DFT results

r2SCAN+rVV10 predicts that C16H11ClN2OS2 (No. 2) has a volume of 11.3 Å³ per atom.
r2SCAN gives Y2IrPdIn4 (No. 38) an interband ε2 (0.5 eV) of 48, an interband ε2 (0.75 eV) of 34, an interband ε2 (1 eV) of 31, an interband ε2 (1.25 eV) of 21, an interband ε2 (1.5 eV) of 21 and an interband ε2 (2 eV) of 18.
r2SCAN predicts that ZrAgGaAl (No. 47) has an interband ε2 (3 eV) of 15 and an interband ε2 (5 eV) of 9.8.
r2SCAN+rVV10 gives C3H9Al3NO14P3 (No. 9) a field gradient Vzz (N) of -6.55 ×10²¹ V/m², a field gradient's asymmetry (N) of 0.06, a quadrupole coupling size (N) of 3.24 MHz and a highest NQR line (N) of 2.48 MHz.